Calculated properties

| compound | space group | system | functional | remark | result |
|---|---|---|---|---|---|
| tetragonal Hf5Se4 | I4/m, #87 | - | r²SCAN | - | cell volume per atom 21.1 Å3/atom |
| trigonal ordered SnS0.5Se1.5 | P3m1, #156 | - | r²SCAN+rVV10 | - | cell volume per atom 24.4 Å3/atom |
| triclinic Ag4SiGeS6 | P1, #1 | +2% [100] uniaxial strain | r²SCAN | - | cell volume per atom 21.8 Å3/atom |
| orthorhombic carbon dioxide | Pnma, #62 | - | HSE06+D3 | - | average electron effective mass 0.73 m_e |
| Cd6S2Se3Te | Cm | +1.6% biaxial strain in the (001) plane, other dimensions held | HSE | - | computed energy gap 1.21 eV |
| tetragonal Cu2BeF4 | I-42m, #121 | - | r²SCAN | - | D_calc 4.531 g cm⁻³; average nearest-neighbor distance 1.737 angstrom; lattice constant a 5.499 angstrom; unit-cell edge length c 5.142 angstrom; Cu-site bond length averaged over the 4 nearest neighbours 2.196 angstrom |
| WMnFeGa | P4222 | at 15 GPa | MACE-MPA-0 (machine-learned potential) | - | cell volume per atom 12.2 Å3/atom |
| triclinic C8H26Al2N4 | P-1, #2 | - | r²SCAN+D4 | doubtful: the cell isn't fully relaxed | cell volume per atom 8.3 Å3/atom |